- polar orthorhombic (Pca21) Hf₀.₅Zr₀.₅O₂ with Tb on 6.25% of the cation sites and compensating vacancies on 1.56% of the O sites, fully relaxed Hf₁₅Zr₁₅Tb₂O₆₃ supercell, one special quasi-random structure: r2SCAN+rVV10 (remark: not checked against measurements) a-axis lattice constant 5.267 Å, b lattice parameter 5.057 Å, unit-cell dimension along the c axis 5.093 Å
- sphalerite-type Al₀.₇₅Sc₀.₂₅N with Ca and Si occupying 4.17% and 4.17% of the cation sublattice, respectively, fully relaxed Al₃₂Sc₁₂Si₂Ca₂N₄₈ supercell, one special quasi-random structure: LDA (remark: not checked against measurements) a-axis lattice constant 4.482 Å
- rock salt Al0.75Sc0.25N with P on 4.17% of the anion sites, stress-free, one quasi-random Al36Sc12P2N46 cell: PBEsol (remark: not checked against measurements) a-axis lattice constant 4.220 Å
- rock salt-type AlN:Dy (25% of cations), fully relaxed Al₃₆Dy₁₂N₄₈ supercell, one special quasi-random structure: r2SCAN (remark: not checked against measurements) a-axis lattice constant 4.370 Å
- B3 (zinc blende) AlN substitutionally doped with 8.33 cation% Ti and 8.33 anion% C, fully relaxed Al₄₄Ti₄C₄N₄₄ supercell, one special quasi-random structure: LDA (remark: not checked against measurements) a-axis lattice constant 4.373 Å
- perovskite BaTiO₃ with 2 Ba replaced by Y and 2 Ti by Al in a supercell of 8 formula units, solid solution modeled by a single SQS, zero applied stress, Cm space group, a ≤ b ≤ c in pseudocubic notation: LDA (remark: not checked against measurements) a-axis lattice constant 3.869 Å, b-axis lattice constant 3.869 Å, length of lattice vector c 3.929 Å, formula-unit volume 58.81 Å3, average cation–anion–cation bond angle between linked octahedra 172.0 deg, greatest deviation of any interaxial angle from 90° 0.2 deg
- layered hexagonal (held flat) Al0.67Sc0.33N with Hf on 8.33% of the cation sites and C on 8.33% of the anion sites, stress-free, one quasi-random Al28Sc16Hf4C4N44 cell: r2SCAN+rVV10 (remark: not checked against measurements) a-axis lattice constant 3.469 Å, unit-cell dimension along the c axis 4.380 Å
- sphalerite-type GaN with Mg and Ta occupying 4.17% and 2.08% of the cation sublattice, respectively, fully relaxed Ga₄₅Mg₂TaN₄₈ supercell, one special quasi-random structure: PBEsol (remark: not checked against measurements) a-axis lattice constant 4.514 Å
- Ca-doped Sr₄Ti₃O₁₀ (Ruddlesden-Popper phase, 2 Sr replaced per 2 formula units), lowest arrangement found, stress-free, space group Pc, the ideal Ruddlesden-Popper cell's axes a ≤ b: r2SCAN+rVV10 (remark: not checked against measurements; the Ruddlesden-Popper cell can't hold tilts that may lower it) a-axis lattice constant 3.888 Å, b-axis lattice constant 3.888 Å, length of lattice vector c 27.651 Å, formula-unit volume 209.02 Å3, average cation–anion–cation bond angle between linked octahedra 171.2 deg, greatest deviation of any interaxial angle from 90° 0.3 deg
- perovskite SrTiO₃ with 6 Sr replaced by Ba and 6 Ti by Hf in a supercell of 8 formula units, solid solution modeled by a single SQS, zero applied stress, Cm space group, a ≤ b ≤ c in pseudocubic notation: LDA (remark: not checked against measurements) a-axis lattice constant 4.059 Å, b-axis lattice constant 4.059 Å, length of lattice vector c 4.075 Å, formula-unit volume 67.15 Å3, average cation–anion–cation bond angle between linked octahedra 169.0 deg, greatest deviation of any interaxial angle from 90° 0.1 deg
- rock salt ZnO with Y on 8.33% of the cation sites and compensating vacancies on 4.17% of the cation sites, stress-free, one quasi-random Zn42Y4O48 cell: r2SCAN+rVV10 (remark: not checked against measurements) a-axis lattice constant 4.309 Å
- Ga/Y co-doped rocksalt AlN with 8.33% Ga and 8.33% Y on the cation sites, fully relaxed Al₄₀Ga₄Y₄N₄₈ supercell, one special quasi-random structure: PBEsol (remark: not checked against measurements) a-axis lattice constant 4.154 Å
- Hf₀.₅Zr₀.₅O₂ (polar orthorhombic, No. 29) doped with Y and P on 3.12% and 3.12% of the cation sites respectively, fully relaxed Hf₁₅Zr₁₅YPO₆₄ supercell, one special quasi-random structure: PBEsol (remark: not checked against measurements) a-axis lattice constant 5.257 Å, b lattice parameter 5.041 Å, unit-cell dimension along the c axis 5.076 Å
- NaCl-type MgO supercell (16 f.u.) with 2 B substituting for Mg and 2 N substituting for O, lowest arrangement found, stress-free, space group Cc, pseudocubic axes a ≤ b ≤ c: PBEsol (remark: not checked against measurements; the rock-salt cell is probably only metastable) a-axis lattice constant 4.213 Å, b-axis lattice constant 4.241 Å, length of lattice vector c 4.241 Å, formula-unit volume 18.94 Å3, greatest deviation of any interaxial angle from 90° 0.7 deg
- rock salt Zn0.67Mg0.33O with Se on 8.33% of the anion sites, fully relaxed Zn₃₂Mg₁₆O₄₄Se₄ supercell, one special quasi-random structure: r2SCAN+rVV10 (remark: not checked against measurements) a-axis lattice constant 4.367 Å
- layered hexagonal (held flat) GaN with Mg on 8.33% of the cation sites and Hf on 8.33% of the cation sites, clamped to the wurtzite phase's (0001) plane at -2% biaxial strain, one quasi-random Ga40Mg4Hf4N48 cell: LDA (remark: not checked against measurements) a-axis lattice constant 3.139 Å, unit-cell dimension along the c axis 5.161 Å